Calculated properties

crystal & space group & system & theory & remark & result \\
\hline
H$_2$O* + I* -> HI* + OH* on Si/Ti-terminated Ti$_5$Si$_3$ (0001) & - & - & rev-vdW-DF2 & not checked against measurements; the program warned about an electronic state & reaction energy (each species adsorbed separately) 0.62 eV \\
ordered Hf$_{0.5}$Zr$_{0.5}$O$_2$ & Pc & W–H defect pair (W$_\text{Hf}$–H$_\text{i}$), total magnetic moment 2 μB for q = +1 and 1 μB for q = 0, metastable configuration at q = 0 & r2SCAN & the host also self-traps holes; such barriers missed their lab check, and real ones can be far lower & classical capture barrier from the configuration-coordinate curves (hole capture at charge 0) 2.23 eV \\
fluorinated m-HfO$_2$($\bar{1}$11) with 18.3 F/nm² & - & ligand transfer F* + Al(CH3)3 → CH3* + AlF(CH3)2, which hands CH3 to a top Hf atom (originally bonded to 5 F and 3 O; already with 1 CH3 in place of as many F), 1.31 nm² surface cell & r2SCAN+rVV10 & a surface atom is also pulled from its site; the product has a lower form; the starting surface has a lower form; the surface is metastable, as it has a lower form & zero-point correction to the reaction energy (from the separated reactants to the separated products) 0.00 eV \\
rearranged form of amorphous Al2O3 with F, then modified (O replaced by 2 F: 0.9 per nm²) & - & recoil ejection of AlF from the surface, kick along the outward surface normal applied to AlF as a unit, bridging ligands included, 3 Al-O, 1 Al-F and 1 F-Al surface bonds, Al 3.95 Å beneath the topmost atom, 1.11 nm² supercell, T = 0 K & HSE06 on r2SCAN geometries & not checked against measurements; a learned potential made the glass & frozen-atom removal energy (to take neutral AlF far away with every atom frozen) 14.02 eV \\
amorphous Ga-Zn-O with Ga:Zn = 1:2 & - & O atom (bonded to 2 Ga and 1 Zn; 3.05 Å from the defect) at an O vacancy (charge +2; the missing O was bonded to 2 Ga and 1 Zn; nearest metals Zn at 2.8 Å, Ga at 2.9 Å, Ga at 3.0 Å, Zn at 3.0 Å and Ga at 3.3 Å) & HSE06 on r2SCAN geometries & such values missed their lab check; a learned potential made the glass; includes a lasting rearrangement of the glass & quadrupole coupling C_Q of ¹⁷O 5.51 MHz \\
clean Mo(110) & - & C atom (in CH3Al; bonded to 3 H and Al) of reacted AlMeCl2 (split into CH3Al (on Mo) and 2 × Cl (on Mo)), 0.89 nm⁻² coverage & r2SCAN on r2SCAN+rVV10 geometries & other products may be lower; a charge-transfer final state, so the main line may lie higher & Bader charge of C (with the core hole, counting its charge) -1.38 e; adsorbate's gain of Bader electrons with the core hole (which overstates the charge transfer) 0.91 \\
a single Rh adatom on bare β-Mo2N(001) & - & - & transition-state theory on r2SCAN+rVV10 with rev-vdW-DF2's prefactor & this method missed its lab check on barriers; the slab's magnetism may be an artefact & rate per path of hopping in the easiest direction (25 °C) 1.6e-05 s⁻¹; rate per path of hopping in the easiest direction (100 °C) 0.040 s⁻¹; rate per path of hopping in the easiest direction (250 °C) 290 s⁻¹; rate per path of hopping in the easiest direction (400 °C) 40000 s⁻¹ \\
Rh & Fm$\bar{3}$m & Nb randomly substituted for Rh, 2.9 defects per 100 lattice sites & r2SCAN on PBEsol geometries & - & density of states at the Fermi level 1.1 states/(eV atom) \\
amorphous In-Ga-Zn oxide (In:Ga:Zn = 2:1:3) & - & O atom (bonded to 1 In, 1 Ga and 2 Zn at 1.92 to 2.17 Å), defect-free, quenched sample 6 & LAK on r2SCAN geometries & such values missed their lab check; a learned potential made the glass & quadrupole coupling C_Q of ¹⁷O -2.37 MHz \\
ordered Ga$_{0.875}$Al$_{0.125}$As & F$\bar{4}$3m & substitutional Bi on the Ga site (BiGa), alloy with ordered site occupancy, 4a crystallographic site with 4 adjacent arsenic atoms, 2.46 Å away on average & r2SCAN with HSE06 band edges & unreliable, as a larger cell changes the relaxation energy greatly & relaxation energy (hole capture at charge 0) 0.19 eV; mean phonon energy (hole capture at charge 0) 19 meV \\
amorphous Ga-Zn-O with Ga:Zn = 1:1 & - & Ga atom (bonded to 4 O; 2.99 Å from the defect) at an O vacancy with one H 2.2 Å away (charge -1; as H on metal; the missing O was bonded to 2 Ga and 2 Zn; the metals nearest to the vacant site are Ga at 1.4 Å, Ga at 1.6 Å, Zn at 2.1 Å, Zn at 2.6 Å and Zn at 2.7 Å) & r2SCAN & not checked against measurements; a learned potential made the glass; metals trap two of the electrons; without the cell's charged background, about 0.2 eV higher per unit of positive charge; with the core hole its sign may differ & initial-state Ga 1s binding-energy shift (relative to its element's mean in the defect-free film) -0.05 eV; initial-state Ga 1s binding-energy shift (relative to the same atom without the defect) 0.10 eV \\
WC & P$\bar{6}$m2 & B hopping between interstitial positions, on the way B takes a site of C and pushes that atom out, at the highest saddle for diffusion within the (001) plane, B next to 1 C, host C displaced off the lattice sites & r2SCAN & - & Bader charge of B -0.05 e; Bader volume of B 6.5 Å³ \\
(OH + H)/Si(100)-(2×1) (one pair per dimer, all OH on one side of the row) & - & Ta atom (bonded to 5 F, and to O of the surface) of intact adsorbed TaF5, 0.85 nm⁻² coverage & r2SCAN on r2SCAN+rVV10 geometries & the surface is metastable, as it has a lower form & Bader charge of Ta (ground state) 3.14 e \\
Ru(EtCp)2/Al(111) (clean surface) & - & 0.91 intact molecules per nm² & rev-vdW-DF2 & the same calculation in r2SCAN+rVV10 missed its lab check & adsorption energy (negative if bound) -0.73 eV \\
C & Fd$\bar{3}$m & W substitutional (WC), total spin moment of 0 μB in the +2 charge state and 1 μB in the +1 charge state & r2SCAN & one charge would lose its carrier to a band & mass-weighted displacement ΔQ between the charge states (+2/+1) 7.15 amu^½ Å; largest displacement of an atom between the charge states (+2/+1) 0.50 Å \\
single-layer AlInSe$_2$Te with the α-In$_2$Se$_3$ structure, layer sequence Se–Al–Te–In–Se from the bottom & - & polarization-flipped form with the fourfold metal on top, at the lattice of the polar form with the fourfold metal at the bottom & HSE06 on r2SCAN+rVV10 geometries & not checked against measurements; rough at this method's coarser settings & energy relative to the polar form -92.30 meV per 5-atom cell \\
Ru & P6$_3$/mmc & O_i–P_Ru defect pair, supercell of 96 sites, d$_{pair}$ = 1.66 Å, no host neighbors in common, CN(O–Ru) = 3 & RPBE on rescaled r2SCAN geometries & not checked against measurements & binding energy (positive if they attract) 1.296 eV \\
reaction H2* → 2 H* on Co/Si-terminated CoSi(100) precovered with 13.7 Si per nm² & - & surface cell area 1.17 nm² & optB88-vdW//rev-vdW-DF2 & the same calculation in rev-vdW-DF2 missed its lab check on clean surfaces' barriers & activation barrier from the adsorbed reactant 0.71 eV; reverse activation barrier from the separately adsorbed products 1.67 eV; energy of the transition state relative to the gas-phase reactant 0.63 eV \\
GaAs & F-43m & Sn on Ga's site at the As core of the Lomer edge dislocation, Burgers vector 1/2⟨110⟩, line along ⟨110⟩, glide plane (001), core structure: 5/7 ring, one defect per 16.0 Å of line & HSE06 on r2SCAN geometries & not checked against measurements; the crystal between the cell's cores is strongly sheared & most stable charge state (at the core, Fermi level 47% of the way up the gap) 1 e; most stable charge state (in the bulk, Fermi level 47% of the way up the gap) 1 e \\
surface obtained by adding 0.8 HCl units per nm² to clean Ge(100) with p(2×2) dimer buckling & - & recoil ejection of Cl from the surface, outermost Cl coordinated to 1 Ge of the surface, kicked straight out along the normal, lateral cell area 1.28 nm², 0 K & RPBE on r2SCAN geometries & the same calculation in r2SCAN missed its lab check on differences between elements' cohesive energies & frozen-atom removal energy (to take neutral Cl far away with every atom frozen) 3.43 eV \\
4H-SiC & - & substitutional S on the Si site (SSi), 4H polytype, charge -1, spin 1/2, on the quasi-cubic site of Si, about Cs symmetry, nucleus: C with 4 Si at 1.88 to 1.90 Å, 5.39 Å from the atom with the most spin, mean of 2 alike & DD-PBE0 on HSE06 geometries & - & isotropic ¹³C hyperfine coupling a 10.2 MHz; axial ¹³C hyperfine coupling b (A∥ = a + 2b) 0.72 MHz; net spin on the atom (in its Voronoi cell) 0.008 electrons \\
MgCp2 adsorbed on bare monoclinic ZrO2(-111) & - & 0.75 intact molecules per nm² & r2SCAN+rVV10 & partly dissociated, with a bond stretched by over 18% & largest change in C-C bond length on adsorption -0.019 Å \\
lone Hf adatom at a square-microfaceted A step on Re(0001) & - & - & transition-state theory on RPBE with r2SCAN+rVV10's prefactor & the same calculation in r2SCAN+rVV10 missed its lab check on barriers; the prefactor is assumed, and may be tenfold off & rate per path of descending the step by exchange (25 °C) 0.059 s⁻¹; rate per path of descending the step by exchange (100 °C) 29 s⁻¹; rate per path of descending the step by exchange (250 °C) 34000 s⁻¹; rate per path of descending the step by exchange (400 °C) 1.7e+06 s⁻¹ \\
clean Co(0001) & - & surface Co atom (bonded to H and 9 Co, and to C of the adsorbate; level with the adsorbate-free surface's top heavy atom) beside the adsorbed product of the step NMe2* → MeN=CH2* + H* (earlier: NMe2 is adsorbed alone), 1.19 nm⁻² coverage & r2SCAN ΔSCF on r2SCAN+rVV10 geometries & its lab check passed, but had no case like this; the product may have lower forms; about the mean of a spin-split line & core-level Co 2p3/2 binding-energy shift (relative to the substrate's own line) -0.07 eV; initial-state part of the Co 2p3/2 shift (relative to the substrate's own line) -0.19 eV; final-state (screening) part of the Co 2p3/2 shift (relative to the substrate's own line) 0.12 eV \\